Computed values

Calculations on TaNi3 [P6_3/mmc, #194] with DFT (PBEsol) yield a heat of formation of -0.37 eV/atom.
Calculations on SrZnSi [P-6m2, #187] with HSE06 hybrid DFT yield a heat of formation of -0.42 eV/atom.
With DFT (PBEsol), we obtain for InB2P2Sb [P3m1, #156] a heat of formation of 0.23 eV/atom.
With mBEEF, we obtain for Mg3LaZr2 [P4/mmm, #123] a heat of formation of 0.04 eV/atom.
In the lab, Ni3Sb (δ, Pmmn) shows a formation enthalpy of -75.3 kJ/mol, or -0.195 eV/atom. Calculations on Ni3Sb [P6_3/mmc, #194] with DFT-LDA (remark: doubtful: it includes the strain energy of another functional's geometry) yield a heat of formation of -0.07 eV/atom.
With HSE06 hybrid DFT, we obtain for Sc4Pd3Au [Pm, #6] a heat of formation of -0.98 eV/atom.
With HSE06 hybrid DFT, we obtain for Sn2PbS3 [I4/mmm] (remark: doubtful: it includes the strain energy of another functional's geometry) a heat of formation of -0.41 eV/atom.
With DFT-LDA, we obtain for Co2MgSi [Fm-3m] a heat of formation of -0.41 eV/atom.